Simulation summary

compound & symmetry & method & calculated band gap [eV] \\
\hline
orthorhombic perovskite CaZrO3 & - & r2SCANh & 5.47 \\
GaAs3O6 & No. 36 & r2SCANh & 4.34 \\